Computed values

1. InGaAl2Sb2As2 (P2), 1 + 1 superlattice: HSE06 hybrid DFT D(E) averaged from about 0.4 eV below to about 0.4 eV above EF 0.298 states/eV per atom
2. FeRu₂Sc₃ (P4/mmm, tetragonal): HISS D(E) averaged from about 0.4 eV below to about 0.4 eV above EF 0.331 states/eV per atom, electron spin polarization in an energy window around EF -1.06 %, largest local magnetic moment (spin contribution) 2.993 μ_B
3. BCCr₄ (P4/nbm, tetragonal), 1 + 1 superlattice: HSE12 D(E) averaged from about 0.4 eV below to about 0.4 eV above EF 0.433 states/eV per atom
4. C₂HfZr (P6₃/mmc, hexagonal): r2SCAN-L D(E) averaged from about 0.4 eV below to about 0.4 eV above EF 0.179 states/eV per atom
5. AsS₂SbSc₄ (R3̄m, rhombohedral), 1 + 1 superlattice: HSE12s D(E) averaged from about 0.4 eV below to about 0.4 eV above EF 0.339 states/eV per atom
6. MoNi₄V (Pmmn, orthorhombic), 2 + 2 superlattice: DFT-LDA D(E) averaged from about 0.4 eV below to about 0.4 eV above EF 0.788 states/eV per atom
7. CdHgTe₂ (P4/mmm, tetragonal), 3 + 3 superlattice: r2SCAN meta-GGA D(E) averaged from about 0.4 eV below to about 0.4 eV above EF 0.471 states/eV per atom
8. HfSn₂ (Cmcm, orthorhombic): rMS-RPBEl D(E) averaged from about 0.4 eV below to about 0.4 eV above EF 0.383 states/eV per atom
9. AlB₂GaN₃Sb (R3m, rhombohedral), 1 + 1 superlattice: r2SCAN+rVV10 D(E) averaged from about 0.4 eV below to about 0.4 eV above EF 0.094 states/eV per atom
10. Al₂NiPdTc₂Ti₂ (P4̄m2, tetragonal), 1 + 1 superlattice: HSE06 hybrid DFT (remark: doubtful: the average over energy may be far from the value at the Fermi level itself, and can even change the other way) D(E) averaged from about 0.4 eV below to about 0.4 eV above EF 0.099 states/eV per atom
11. Ba₄CdZn (P4/mmm, tetragonal), 1 + 1 superlattice: DFT (PBEsol) D(E) averaged from about 0.4 eV below to about 0.4 eV above EF 0.999 states/eV per atom
12. AsCu₃S₂Se₂ (Cmm2, orthorhombic), 1 + 1 superlattice: r2SCAN meta-GGA D(E) averaged from about 0.4 eV below to about 0.4 eV above EF 0.400 states/eV per atom
13. AlPtW (P4/nmm, tetragonal): MN15-L D(E) averaged from about 0.4 eV below to about 0.4 eV above EF 0.421 states/eV per atom
14. IrPtSi₂ (Pmc2₁, orthorhombic), 1 + 1 superlattice: LAK D(E) averaged from about 0.4 eV below to about 0.4 eV above EF 0.142 states/eV per atom
15. HfInN₂ (P4/mmm, tetragonal), 3 + 3 superlattice: HSE06 hybrid DFT D(E) averaged from about 0.4 eV below to about 0.4 eV above EF 0.151 states/eV per atom
16. IrPb₂ (Fm3̄m, cubic): DFT-LDA D(E) averaged from about 0.4 eV below to about 0.4 eV above EF 0.484 states/eV per atom
17. Cd₂Nb₄TiZr (P4̄m2, tetragonal), 1 + 1 superlattice: r2SCAN+D3(BJ)-ATM D(E) averaged from about 0.4 eV below to about 0.4 eV above EF 1.129 states/eV per atom
18. InNd₂Tl (P4/mmm, tetragonal): PBEsol+SOC D(E) averaged from about 0.4 eV below to about 0.4 eV above EF 3.213 states/eV per atom, largest local magnetic moment (spin contribution) 3.220 μ_B, maximum absolute m_orb over all atomic sites 2.297 μ_B
19. Au₂CdSc₄Tl (P4/mmm, tetragonal), 2 + 2 superlattice: r2SCAN meta-GGA D(E) averaged from about 0.4 eV below to about 0.4 eV above EF 0.769 states/eV per atom
20. Co₃Ni₃Pt₂ (Pmmn, orthorhombic), 2 + 2 superlattice: DFT (PBEsol) D(E) averaged from about 0.4 eV below to about 0.4 eV above EF 1.212 states/eV per atom, electron spin polarization in an energy window around EF -50.42 %, largest local magnetic moment (spin contribution) 1.741 μ_B, magnetocrystalline anisotropy per atom (positive favours an easy axis over an easy plane) 0.080 meV per atom, magnetocrystalline anisotropy energy per unit volume (positive values favor an easy axis) 1.093 MJ/m³, local orbital moment on the most magnetic species 0.062 μ_B
21. CHf₂Zr₂ (P4/mmm, tetragonal), 1 + 1 superlattice: DFT (PBEsol) D(E) averaged from about 0.4 eV below to about 0.4 eV above EF 1.068 states/eV per atom
22. AgAl₄CoNiPt (Pmmm, orthorhombic), 1 + 1 superlattice: MGGAC D(E) averaged from about 0.4 eV below to about 0.4 eV above EF 0.293 states/eV per atom, electron spin polarization in an energy window around EF -15.12 %, largest local magnetic moment (spin contribution) 1.279 μ_B
23. FeCo2Ni2Pt (Amm2), 1 + 1 superlattice: r2SCAN meta-GGA D(E) averaged from about 0.4 eV below to about 0.4 eV above EF 0.775 states/eV per atom, electron spin polarization in an energy window around EF -60.79 %, largest local magnetic moment (spin contribution) 3.001 μ_B
24. Cu₃Ti₂ (I4/mmm, tetragonal): HSE06 hybrid DFT D(E) averaged from about 0.4 eV below to about 0.4 eV above EF 0.440 states/eV per atom, electron spin polarization in an energy window around EF -8.21 %, largest local magnetic moment (spin contribution) 0.662 μ_B
25. ZrNbC (P3m1), 1 + 1 superlattice: HSE06 hybrid DFT D(E) averaged from about 0.4 eV below to about 0.4 eV above EF 0.639 states/eV per atom
26. CoNiSi (Pnma, orthorhombic): MS1 D(E) averaged from about 0.4 eV below to about 0.4 eV above EF 0.768 states/eV per atom
27. TaRu2In (Fm-3m): r2SCAN meta-GGA D(E) averaged from about 0.4 eV below to about 0.4 eV above EF 0.239 states/eV per atom
28. Ru2Al3 (I4/mmm): HSE03 D(E) averaged from about 0.4 eV below to about 0.4 eV above EF 0.203 states/eV per atom
29. AlFe₃GeSi (Pmma, orthorhombic), 2 + 2 superlattice: HSE06 hybrid DFT D(E) averaged from about 0.4 eV below to about 0.4 eV above EF 0.186 states/eV per atom
30. TaTe₂ (P6̄m2, hexagonal): r2SCAN+D3(BJ) D(E) averaged from about 0.4 eV below to about 0.4 eV above EF 0.693 states/eV per atom
31. NbSeS (R3m), 2 + 2 superlattice: rVV10 D(E) averaged from about 0.4 eV below to about 0.4 eV above EF 0.747 states/eV per atom, GH 24.47 GPa, modulus of elasticity (Hill average) 62.96 GPa, elastic stiffness coefficient c11 149.9 GPa, elastic stiffness coefficient c12 53.36 GPa, elastic stiffness coefficient c13 13.23 GPa
32. In₄SSe (R3m, rhombohedral), 1 + 1 superlattice: optB86b-vdW D(E) averaged from about 0.4 eV below to about 0.4 eV above EF 0.330 states/eV per atom